tetragonal TaFeRh₆ [P4/mmm] by PBEsol+SOC → theoretical energy band gap 0.00 eV
BaIn6Si2 [P4/mmm], on the lattice of BaIn6Al2 by PBEsol → theoretical energy band gap 0.00 eV
Sr3SnSe [Pm-3m] by HSE06 → theoretical energy band gap 0.34 eV
tetragonal Ac₂HfN₂O₂ [I4/mmm] by r²SCAN → theoretical energy band gap 1.44 eV
cubic CaHfPb₂O₆ [F4̄3m] by revM11 → theoretical energy band gap 9.78 eV
rhombohedral ZnIn₄Sb₄S [R3m] by HSE06 → theoretical energy band gap 0.24 eV
monoclinic Ti₆C₅S [C2/m] by AM05 → theoretical energy band gap 0.00 eV
Co3Ag4Cu5 [P3m1] by HSE06 → theoretical energy band gap 0.00 eV
BeK2SiTeSe3 [P1] by HSE06 → theoretical energy band gap 3.32 eV
thortveitite-type indium disilicate, at 10 GPa by HSE06 → theoretical energy band gap 5.06 eV
monoclinic Cd₄GeSiO₈ [P2/m] by HSE06@PBE → theoretical energy band gap 2.35 eV
triclinic Ag₂CdZn₃Ga₂S₈ [P1] by HSE06 → theoretical energy band gap 2.67 eV
rhombohedral Mg₃Hg₂SeTe₄ [R3m], +1% biaxial strain in the (0001) plane by TASK → theoretical energy band gap 1.13 eV
tetragonal Zn₈Ge [I4/mmm] by r²SCAN → theoretical energy band gap 0.00 eV
hexagonal AsSeBr [P6₃mc] by QSGW → theoretical energy band gap 2.01 eV
rhombohedral PtPdSi₂ [R3m] by LDA (VWN) → theoretical energy band gap 0.00 eV